First-principles data

BEEF-vdW predicts that the orthorhombic NiVSi (010) surface (Pnma, No. 62) (film thickness 5.3 Å) (remark: doubtful: it includes the strain energy of another functional's geometry) has an E_surf of 2.65 J m⁻².
PBE0@PBE predicts that an atomically thin sheet of 2H-WTe2 (4-layer stack) has a VBM depth below vacuum of 5.15 eV.
PET-OMAD-S (machine-learned potential) gives a neutral Si vacancy in Ba3Ge2Si2 (Immm) (35-atom cell, from the pure elements) an E_f of 0.66 eV.
MVS predicts that a neutral vacant Cr site in rhombohedral CrCsTe2 (R3m, No. 160) (28-atom simulation cell) has a net spin magnetic moment per cell of 15 μ_B and a max. atomic spin moment ms of 3.488 μ_B.
r2SCAN meta-GGA gives trigonal Pd2Pt7 (P-31m, No. 162) a calculated band gap of 0.00 eV.
r2SCAN meta-GGA gives the rhombohedral LuNa3Cl6 (10-10) surface (R-3, No. 148) (film thickness 8.1 Å) (remark: doubtful: it includes the strain energy of another functional's geometry) an E_surf of 0.29 J m⁻².
HSE06+D3(BJ) gives TaZrS4 (P2/m) a mean density of states in a window of roughly ±0.4 eV centred on EF of 0.304 states/eV per atom.
r2SCAN0 gives tetragonal TaSrNO2 (I4cm, No. 108) a calculated max. energy gap near EF of 3.811 eV and a calculated ε(lowest unoccupied) − ε(highest occupied) of 3.811 eV. Experimentally, TaSrNO2 (perovskite, I4/mcm) has an optical gap of 2.1 eV (powder, 298 K, diffuse reflectance onset).
HSE06 hybrid DFT predicts that W substituting for Li in LiZr3 (I4/mmm) (1 in 8) has an energy of substitution of 0.06 eV.
N12 predicts that a Se-on-Te substitution (next to 3 Ge and 3 Sc) in a sheet of ScGeTe3 (sublattice concentration 1/12) (remark: doubtful: it includes the strain energy of another functional's geometry) has an energy of substitution of -0.58 eV.
DFT (PBEsol) predicts that a neutral Mg-on-La antisite (next to 12 La) in cubic La7Mg (Fm-3m, No. 225) (32-atom simulation cell) has a mean density of states in a window of roughly ±0.4 eV centred on EF of 1.299 states/eV per atom.
HSEsol gives monoclinic SnPb6SSe6 (Cm, No. 8) a calculated max. energy gap near EF of 0.529 eV and a calculated ε(lowest unoccupied) − ε(highest occupied) of 0.529 eV.
r2SCAN meta-GGA predicts that the (001) surface of Pd2Ni2Zn3 (R-3m) (12.0 Å film) (remark: doubtful: it includes the strain energy of another functional's geometry) has an E_surf of 1.78 J m⁻².
evGW0@PBEsol gives orthorhombic PbS2 (Pnnm, No. 58) a calculated band gap of 0.99 eV.
r2SCAN+SOC gives a neutral As-on-Sc antisite (next to 2 As, 1 S and 3 Te) in rhombohedral Sc8As3Te4S (R-3m, No. 166) (32-atom host supercell, chemical potentials taken from the elemental phases) (remark: doubtful: it includes the strain energy of another functional's geometry) an E_f of 3.33 eV.
DFT-LDA predicts that the hexagonal Pd5Ir (11-20) surface (P-6m2, No. 187) (film thickness 8.2 Å) has a workfunction of 5.15 eV.
DFT (PBEsol) predicts that Ge5As (C2/m) has a mean density of states in a window of roughly ±0.4 eV centred on EF of 0.462 states/eV per atom.
DFT (PBEsol) gives orthorhombic CdBa (Pmma, No. 51) a length of lattice vector a of 5.867 Å, a unit cell dimension b of 4.148 Å, a unit cell dimension c of 5.867 Å, a theoretical density of 5.809 g/cm^3, an avg. NN distance rNN of 3.592 Å and an average distance d_avg from Cd to the 8 nearest atoms of 3.593 Å.
r2SCAN+D3(BJ)-ATM predicts that a neutral vacant Ga site (site 1 of 2) in orthorhombic ordered In0.25Ga0.75P0.5As0.5 (Amm2, No. 38) (32-atom host supercell, chemical potentials taken from the elemental phases) (remark: doubtful) has an E_f of 3.98 eV.
DFT (PBEsol) gives rhombohedral Ag3CuGe4P4S4 (R3m, No. 160) a V/N of 20.5 Å^3/atom.
PBEsol+U gives rock-salt SrO (Fm-3m, No. 225) a calculated max. energy gap near EF of 3.209 eV and a calculated ε(lowest unoccupied) − ε(highest occupied) of 3.209 eV. In the lab, it shows a band gap of 5.8 eV.
DFT (PBEsol) predicts that a slab model of the (100) surface of WHfSi (t ≈ 10 Å, outermost Hf atoms replaced with Ta) has a calculated band gap of 0.00 eV.
DFT (PBEsol) gives a neutral N interstitial in YNi11Si (C2/m) (26-atom cell, from the pure elements) an E_f of -0.23 eV.
DFT-LDA gives the tetragonal Pt3RhRu4 (110) surface (P4mm, No. 99) (film thickness 7.6 Å) a workfunction of 5.32 eV.